r²SCAN+rVV10 gives NH3 adsorbed on hydroxylated monoclinic ZrO2(001), with 7.5 bridging OH per nm² (coverage 0.93 per nm², intact) a minimum N-Zr distance between adsorbate N and surface Zr of 2.41 Å, a closest H···O hydrogen-bonding contact, adsorbate N-H as donor of 2.21 Å and a maximum change in N–H bond length upon adsorption of 0.009 Å.